* MoSiC2 in P63mc, +2% uniaxial strain along [0001], other dimensions held: PBEsol electronic density of states near the Fermi level (within about 0.2 eV) 0.451 states/eV per atom, strain-induced change in total energy 5.664 meV/atom, uniaxial tensile stress (negative in compression) 8.557 GPa